Simulation summary

1. rhombohedral Sr$_2$PtAl in R3m, -2% [11$\bar{2}$0] uniaxial strain: HISS mean density of states in a window of roughly ±0.2 eV centred on E$_F$ 0.644 states/eV per atom, Fermi velocity averaged over the Fermi surface 5.458 10⁵ m/s, strain energy 1.307 meV atom⁻¹, uniaxial stress σ (positive in tension) -0.433 GPa
2. CuPt-ordered GaAs$_{0.5}$Sb$_{0.5}$ in R3m: revTPSS mean density of states in a window of roughly ±0.2 eV centred on E$_F$ 0.024 states/eV per atom
3. Zr2C in P-3m1, on the lattice of Ta2C: AM05 mean density of states in a window of roughly ±0.2 eV centred on E$_F$ 0.712 states/eV per atom, Fermi velocity averaged over the Fermi surface 3.554 10⁵ m/s
4. rhombohedral Nb$_2$V$_3$Al in R$\bar{3}$m, (11$\bar{2}$0) plane strained biaxially by -1.2%: r2SCAN-L mean density of states in a window of roughly ±0.2 eV centred on E$_F$ 1.068 states/eV per atom
5. MnPd2Pb in Fm-3m: DFT-r2SCAN mean density of states in a window of roughly ±0.2 eV centred on E$_F$ 0.437 states/eV per atom, Fermi velocity averaged over the Fermi surface 7.316 10⁵ m/s, DOS spin polarization near E$_F$ 1.79 %, max. atomic spin moment m$_s$ 4.375 Bohr magnetons
6. AuBiAs in P3m1: DFT-r2SCAN mean density of states in a window of roughly ±0.2 eV centred on E$_F$ 0.481 states/eV per atom, Fermi velocity averaged over the Fermi surface 8.990 10⁵ m/s
7. cubic Co$_3$Ni in Pm$\bar{3}$m, P = 6 GPa: HISS mean density of states in a window of roughly ±0.2 eV centred on E$_F$ 0.366 states/eV per atom, DOS spin polarization near E$_F$ -34.49 %, max. atomic spin moment m$_s$ 2.169 Bohr magnetons
8. trigonal ScIrCoO$_6$ in P312, constrained to the LaIrCoO$_6$ lattice: DFT (LDA) mean density of states in a window of roughly ±0.2 eV centred on E$_F$ 0.890 states/eV per atom, DOS spin polarization near E$_F$ 4.28 %, max. atomic spin moment m$_s$ 0.687 Bohr magnetons